r2SCAN meta-GGA run on Ba2Zn5Ge3 (Ibam) finished: electrons per atom (filled shells, Ge 4p) = 4.0, band centre from the Fermi level (filled shells, Ge 4p) = -2.48 eV
r2SCAN meta-GGA run on Zn2Ti2SnO7 (No. 63) finished: electrons per atom (filled shells, Sn 5p) = 1.0, band centre from the valence band top (filled shells, Sn 5p) = -3.73 eV, electrons per atom (filled shells, O 2p) = 5.0, band centre from the valence band top (filled shells, O 2p) = -3.46 eV
r2SCAN+rVV10 run on C7H6ClNO4S (No. 2) finished: electrons per atom (filled shells, N 2p) = 2.0, band centre from the valence band top (filled shells, N 2p) = -7.40 eV, electrons per atom (filled shells, S 3p) = 1.7, band centre from the valence band top (filled shells, S 3p) = -6.20 eV, electrons per atom (filled shells, Cl 3p) = 5.0, band centre from the valence band top (filled shells, Cl 3p) = -2.45 eV
r2SCAN meta-GGA run on BaRh2O4 (No. 59) finished: electrons per atom (filled shells, Ba 5p) = 5.8, band centre from the valence band top (filled shells, Ba 5p) = -12.54 eV, electrons per atom (filled shells, Rh 4d) = 7.3, band centre from the valence band top (filled shells, Rh 4d) = -2.35 eV, electrons per atom (filled shells, O 2p) = 4.9, band centre from the valence band top (filled shells, O 2p) = -4.32 eV